Calculated properties

formula & case & method & remark & quadrupole coupling C_Q of ¹⁷O [MHz] \\
\hline
amorphous InGaZnO4 (cooled at 270 K/ps) & O atom (bonded to 2 In and 1 Ga; 3.90 Å from the defect) at an O vacancy (charge 0; the missing O was bonded to 2 In, 1 Ga and 1 Zn; nearest metals Zn at 1.8 Å, In at 1.9 Å, In at 2.7 Å, Ga at 3.3 Å and Ga at 3.5 Å) & LAK on r²SCAN geometries & such values missed their lab check; a learned potential made the glass; includes a lasting rearrangement of the glass & 3.82 \\
amorphous In-Ga-Zn oxide (In:Ga:Zn = 5:1:3) & O atom (bonded to 2 In and 1 Ga; 3.22 Å from the defect) at an O vacancy (charge +2; the missing O was bonded to 3 In and 1 Zn; nearest metals In at 2.3 Å, In at 2.7 Å, Zn at 2.7 Å, In at 2.8 Å and In at 3.4 Å) & HSE06 on r²SCAN geometries & such values missed their lab check; a learned potential made the glass; includes a lasting rearrangement of the glass & 5.49 \\